Q: What does r2SCAN molecular dynamics give for the recoil ejection of Si(OH)2 from the surface of amorphous SiO2 carrying 2.1 Me3SiO and 2.1 OH per square nanometre (Si(OH)2 with 2 Si-O bonds to the surface given a translational kick straight out along the normal, its Si starting 4.83 Å under the highest atom, in a 1.45 nm² cell at 0 K) (remark: not checked against measurements; may be off, as the trajectory didn't conserve energy well; a learned potential made the glass)?
A: The outward translational energy of desorbed SiO(OH)2 (estimated, 17.43 eV recoil) is 0.31 eV.